Calculated properties

Calculations on N2H4 adsorbed on Rh(111) precovered with 2.0 CH2CHCH2 per nm² (1.01 nm² cell) with rev-vdW-DF2 yield a nearest-neighbour N_ads–Rh_surf distance of 2.12 angstrom, an adsorbate N–H bond length of 1.03 angstrom and an adsorbate N–N bond length of 1.46 angstrom.